DFT results

4H-SiC in P63mc, Ga on Si's site next to P on Si's site, 4H polytype, charge 0, on the Si site with 4 C at 1.89 to 1.90 Å and the Si site with 4 C at 1.88 to 1.89 Å, atom: C with 1 P at 1.78 Å, 2 Si at 1.88 Å and 1 Ga at 2.03 Å, 1.8 Å from the defect by HSE06 ΔSCF on r²SCAN geometries (remark: such values missed their lab check) -> carbon 1s core-electron binding energy minus its value at the same site in the defect-free lattice 0.23 eV, C 1s binding energy minus its site-averaged value in the defect-free lattice 0.26 eV
HfO₂(001) (monoclinic, clean surface), C atom (in C4F4; bonded to 2 C, and to Hf of the surface) of reacted hexafluorobutadiene (split into C4F4 (on Hf and O) and 2 × F (on Hf)), adsorption density 0.95 nm⁻² by r²SCAN ΔSCF on r²SCAN+rVV10 geometries (remark: not checked against measurements; the surface is metastable, as it has a lower form; other products may be lower; less sure, as electrons probably drifted into a level that the hole pulls down) -> C 1s BE shift referenced to C bonded to 2 C and F in gas-phase C₄F₆ -4.12 eV, final-state (screening) part of the C 1s shift (relative to C bonded to 2 C and F in gaseous C4F6) -2.19 eV
adsorbate-free In₂O₃(111) in the bixbyite structure, C atom (bonded to 3 H and N; C-N 1.44 Å) of intact adsorbed HfCp(NMe2)3, adsorption density 0.56 nm⁻² by PBEsol ΔSCF on r²SCAN+rVV10 geometries (remark: not checked against measurements; at best metastable, as a reacted form is lower) -> C 1s CLS (reference: C bonded to 3 H and 1 N in CpHf(NMe2)3 gas) -0.27 eV
(OH + H)/Si(100)-(2×1) (one pair per dimer, all OH on one side of the row), C atom (bonded to 3 H and N; one of 6 alike) of intact adsorbed Al(NMe2)3, adsorption density 0.85 nm⁻² by PBEsol ΔSCF on r²SCAN+rVV10 geometries (remark: not checked against measurements; the surface is metastable, as it has a lower form; at best metastable, as a reacted form is lower) -> C 1s core-level shift vs. C bonded to 3 H and N in gaseous tris(dimethylamido)aluminum -1.28 eV
amorphous Si₃N₄ surface with F and NH densities of 4.3 and 4.3 nm⁻², respectively, C atom (bonded to 2 C and N) of intact adsorbed aniline, adsorption density 0.86 nm⁻² by PBEsol ΔSCF on r²SCAN+rVV10 geometries (remark: not checked against measurements; one small patch, and a learned potential made the glass; the surface is metastable, as it has a lower form) -> ΔBE(C 1s) vs. C bonded to N and 2 C in C6H5NH2(g) -0.13 eV
bare W(110) slab, C atom (in C8H13Pt; bonded to H and 2 C, and to 2 W of the surface; one of 2 alike) of reacted Pt(MeCp)Me3 (split into C8H13Pt (on W) and CH3 (on W)), adsorption density 0.88 nm⁻² by PBEsol ΔSCF on r²SCAN+rVV10 geometries (remark: not checked against measurements; other products may be lower) -> core-level C 1s binding-energy shift (relative to C bonded to H, 2 C and Pt in gaseous Pt(MeCp)Me3, a mean over 4 such atoms, after adding the adsorbate-free surface's work function) -0.84 eV
α-cristobalite SiO₂(101) surface with 2.4 OSi(CH3)3 and 2.4 OH groups per nm², C atom (in a molecule with no bond to the surface; bonded to 3 H and N; one of 4 alike) of intact adsorbed Zr(NEtMe)4, adsorption density 0.61 nm⁻² by PBEsol ΔSCF on r²SCAN+rVV10 geometries (remark: not checked against measurements; one of several forms of this termination) -> C 1s CLS relative to gas-phase Zr(NEtMe)4 reference (C bonded to 3 H and N, mean over 4 atoms) -0.80 eV
SiO₂ on a 4H-SiC(11-20) substrate, C atom (bonded to 1 C at 1.53 Å and 3 Si at 1.94 to 1.99 Å; 1.7 Å from the defect's centre; 5.4 Å into the 4H-SiC from the interface) at a Si vacancy (charge +2; 5.3 Å into the 4H-SiC from the interface) in a stack by PBEsol ΔSCF on HSE06 geometries (remark: atoms' shifts narrowly missed their lab check; one small model of the interface; atoms move off their sites) -> C 1s BE shift vs. the same atom without the defect 1.58 eV, initial-state contribution to the C 1s core-level shift relative to the same atom without the defect 1.80 eV, final-state component of the C 1s CLS vs. the same atom in the defect-free cell -0.22 eV
TiN(100) (clean surface), C atom (in CH3; bonded to 3 H, and to Ti of the surface; one of 2 alike) of the adsorbed product of the step InMe2* → InMe* + Me* (earlier: InMe3 dissociates at its bond to Me), adsorption density 0.86 nm⁻² by RPBE ΔSCF on r²SCAN+rVV10 geometries (remark: not checked against measurements; the program warned about the relaxation's electronic state; the product may have lower forms) -> ΔBE(C 1s) vs. C bonded to 3 H and In in InMe3(g) (adsorbate-free surface work function added) -3.60 eV
bare Ge(100), with buckled dimers (p(2×2)), C atom (bonded to H, 2 C and Zr; one of 5 alike) of intact adsorbed ZrCp(NMe2)3, coverage 0.78 per nm² by r²SCAN ΔSCF on r²SCAN+rVV10 geometries (remark: not checked against measurements; less sure, as electrons probably drifted into a level that the hole pulls down) -> C 1s binding energy shift with respect to C bonded to H, 2 C and Zr in the free CpZr(NMe2)3 molecule 1.03 eV, final-state (screening) part of the C 1s shift (relative to C bonded to H, 2 C and Zr in gaseous ZrCp(NMe2)3) -1.31 eV
hydroxylated α-Al₂O₃(0001) slab carrying 15.3 bridging OH groups per square nanometer of surface, C atom (in C5H5Co; bonded to H, 2 C and Co; one of 5 alike) of the adsorbed product of the step O-H* + CoCp2 → O-Co(C5H5)* + CpH, adsorption density 0.73 nm⁻² by PBEsol ΔSCF on r²SCAN+rVV10 geometries (remark: not checked against measurements; the program warned about the relaxation's electronic state; the product may have lower forms) -> carbon 1s core-electron binding energy shift (ΔCEBE) from C bonded to 4 H in gaseous CH₄ -2.44 eV
bare Ru(0001), C atom (bonded to 2 H and 2 C) of intact adsorbed Si(nPr)(OMe)3, coverage 0.63 per nm² by r²SCAN ΔSCF on r²SCAN+rVV10 geometries (remark: not checked against measurements) -> core-level C 1s binding-energy shift (relative to C bonded to 2 H and 2 C in gaseous Si(nPr)(OMe)3, after adding the adsorbate-free surface's work function) -0.62 eV, initial-state part of the C 1s shift (relative to C bonded to 2 H and 2 C in gaseous Si(nPr)(OMe)3, after adding the adsorbate-free surface's work function) 1.34 eV, final-state (screening) part of the C 1s shift (relative to C bonded to 2 H and 2 C in gaseous Si(nPr)(OMe)3, after adding the adsorbate-free surface's work function) -1.96 eV